{"compound": "lanthanum yttrium titanium selenide LaYTi₂Se₆", "space_group": "Fm3̄m, No. 225", "method": "DFT (PBE)", "density of states within about 0.2 eV of the Fermi level [states/eV per atom]": 0.519}
{"compound": "titanium molybdenum germanide TiMoGe₂", "space_group": "P6̄m2, No. 187", "system": "ε_biax = +2.4% in the (0001) plane, all other strains zero", "method": "DFT-LDA", "density of states within about 0.2 eV of the Fermi level [states/eV per atom]": 0.639, "mean Fermi velocity [10⁵ m/s]": 3.439, "energy relative to the unstrained cell [meV/atom]": 16.08, "mean in-plane stress, positive in tension [GPa]": 6.931}
{"compound": "Ti3TaSi4", "space_group": "Pmmm", "method": "DFT (PBEsol)", "density of states within about 0.2 eV of the Fermi level [states/eV per atom]": 0.579}
{"compound": "Pt-Ni-Pb compound PtNi₃Pb₄", "space_group": "R3m, No. 160", "method": "PW91", "density of states within about 0.2 eV of the Fermi level [states/eV per atom]": 0.574}
{"compound": "Cu-Zr compound CuZr", "space_group": "Cmcm, No. 63", "method": "r2SCAN meta-GGA", "density of states within about 0.2 eV of the Fermi level [states/eV per atom]": 0.908, "mean Fermi velocity [10⁵ m/s]": 2.521}
{"compound": "Co-Au-Ag compound CoAuAg₂", "space_group": "Pmm2, No. 25", "method": "LAK", "density of states within about 0.2 eV of the Fermi level [states/eV per atom]": 0.750, "spin polarisation near the Fermi level [%]": -68.43, "largest spin moment on one atom [μB]": 2.116}
{"compound": "Li6NBi", "space_group": "P-6m2", "method": "WC", "density of states within about 0.2 eV of the Fermi level [states/eV per atom]": 0.051}
{"compound": "ruthenium cobalt nickel silicide RuCoNiSi₆", "space_group": "P3m1, No. 156", "system": "at 10 GPa", "method": "DFT (PBEsol)", "density of states within about 0.2 eV of the Fermi level [states/eV per atom]": 0.333}
{"compound": "molybdenum rhenium sulfide MoReS₄", "space_group": "Cm, No. 8", "system": "under uniaxial strain of +2.4% in the [010] direction", "method": "PBE+D3(BJ)", "density of states within about 0.2 eV of the Fermi level [states/eV per atom]": 0.510, "energy relative to the unstrained cell [meV/atom]": 4.128, "uniaxial stress, positive in tension [GPa]": 2.828}
{"compound": "Hf-V compound HfV₃", "space_group": "Pmmm, No. 47", "system": "fixed HfTi₃ cell", "method": "DFT (PBE)", "density of states within about 0.2 eV of the Fermi level [states/eV per atom]": 1.819, "mean Fermi velocity [10⁵ m/s]": 1.834}
{"compound": "Cu-Al compound CuAl₅", "space_group": "Amm2, No. 38", "method": "DFT-LDA", "density of states within about 0.2 eV of the Fermi level [states/eV per atom]": 0.406}
{"compound": "Ti3VSi4", "space_group": "Pmmm", "method": "LDA+SOC", "density of states within about 0.2 eV of the Fermi level [states/eV per atom]": 0.651}
{"compound": "zirconium tantalum silicide ZrTa₃Si₄", "space_group": "Pmm2, No. 25", "method": "rSCAN", "density of states within about 0.2 eV of the Fermi level [states/eV per atom]": 0.395}
{"compound": "Ni-Zn-Sn compound Ni₅Zn₄Sn", "space_group": "P4/mmm, No. 123", "method": "WC", "density of states within about 0.2 eV of the Fermi level [states/eV per atom]": 0.534}
{"compound": "titanium nickel silicide Ti₃NiSi₄", "space_group": "Pm, No. 6", "method": "WC", "density of states within about 0.2 eV of the Fermi level [states/eV per atom]": 0.479}
{"compound": "Fe-Ni-Hg compound Fe₃Ni₄Hg", "space_group": "Pmmm, No. 47", "method": "vdW-DF-cx", "density of states within about 0.2 eV of the Fermi level [states/eV per atom]": 0.811, "spin polarisation near the Fermi level [%]": -55.40, "largest spin moment on one atom [μB]": 2.830}
{"compound": "Bi2Cd", "space_group": "I4/mmm", "system": "on the lattice of Bi2Pd", "method": "DFT-LDA", "density of states within about 0.2 eV of the Fermi level [states/eV per atom]": 0.455, "mean Fermi velocity [10⁵ m/s]": 10.78}
{"compound": "europium manganese cobalt arsenide EuMnCoAs₂", "space_group": "I4̄m2, No. 119", "system": "under uniaxial strain of +2.4% in the [110] direction, other dimensions fixed", "method": "DFT (PBEsol)", "remark": "doubtful", "density of states within about 0.2 eV of the Fermi level [states/eV per atom]": 0.865, "spin polarisation near the Fermi level [%]": 38.70}
{"compound": "lead silicide PbSi₂", "space_group": "P3m1, No. 156", "method": "RPBE", "density of states within about 0.2 eV of the Fermi level [states/eV per atom]": 0.102}
{"compound": "rock salt lanthanum antimonide", "system": "(001)-plane biaxial strain: +1.5%", "method": "DFT (PBE)", "remark": "doubtful", "density of states within about 0.2 eV of the Fermi level [states/eV per atom]": 0.130}
{"compound": "HfZr2Nb2N5", "space_group": "R3m", "system": "+1.6% biaxial strain in the (0001) plane, other dimensions held", "method": "optB86b-vdW", "density of states within about 0.2 eV of the Fermi level [states/eV per atom]": 0.369}
{"compound": "ordered Ta₀.₅Nb₀.₅C", "space_group": "P6̄m2, No. 187", "system": "fixed TaNbN₂ cell", "method": "LDA+SOC", "density of states within about 0.2 eV of the Fermi level [states/eV per atom]": 0.502, "mean Fermi velocity [10⁵ m/s]": 4.485}
{"compound": "TiCoAgAl", "space_group": "P4mm", "method": "vdW-DF-cx", "density of states within about 0.2 eV of the Fermi level [states/eV per atom]": 0.894, "mean Fermi velocity [10⁵ m/s]": 2.589, "largest spin moment on one atom [μB]": 0.001}
{"compound": "ordered Hf₀.₅Zr₀.₅", "space_group": "P6̄m2, No. 187", "method": "WC", "density of states within about 0.2 eV of the Fermi level [states/eV per atom]": 0.929}
{"compound": "tantalum vanadium nitride TaVN₂", "space_group": "Amm2, No. 38", "method": "SCAN", "density of states within about 0.2 eV of the Fermi level [states/eV per atom]": 0.082}
{"compound": "VPtNi", "space_group": "Imm2", "method": "RPBE", "density of states within about 0.2 eV of the Fermi level [states/eV per atom]": 0.869, "mean Fermi velocity [10⁵ m/s]": 3.380}
{"compound": "SbTe", "space_group": "Fm3̄m, No. 225", "system": "initial structure: rock salt", "method": "DFT-LDA", "density of states within about 0.2 eV of the Fermi level [states/eV per atom]": 0.640, "energy relative to the P-3m1 structure [meV/atom]": 107.4}
{"compound": "strontium titanium chromium oxide Sr₂TiCrO₆", "space_group": "P4/mmm, No. 123", "method": "DFT (PBEsol)", "density of states within about 0.2 eV of the Fermi level [states/eV per atom]": 0.305, "spin polarisation near the Fermi level [%]": 96.14}
{"compound": "ordered HgS₀.₅Te₀.₅", "space_group": "P4/nmm, No. 129", "system": "at 3 GPa", "method": "DFT (PBE)", "density of states within about 0.2 eV of the Fermi level [states/eV per atom]": 0.463}
{"compound": "MoNbSe₂S₂", "space_group": "P3m1, No. 156", "method": "DFT-LDA", "density of states within about 0.2 eV of the Fermi level [states/eV per atom]": 0.475}
{"compound": "ZrTe", "space_group": "P-6m2", "method": "DFT (PBE)", "remark": "doubtful", "density of states within about 0.2 eV of the Fermi level [states/eV per atom]": 0.164}
{"compound": "ordered TiTe₀.₂₅Se₀.₇₅", "space_group": "P6̄m2, No. 187", "system": "fixed Ti₄TeS₃ cell", "method": "DFT (PBE)", "density of states within about 0.2 eV of the Fermi level [states/eV per atom]": 0.544}